DFT results

- SiO2 with an underlying Si3N4 layer, N atom (bonded to 4 Si at 1.79 to 1.83 Å; 1.8 Å from the defect's centre; 5.6 Å into the amorphous Si3N4 from the interface) at a Si dangling bond (backed by three N) (charge +1; 6.4 Å into the amorphous Si3N4 from the interface) in a stack: HSE (remark: one small model of the interface) ground-state IAO charge of N -1.04 e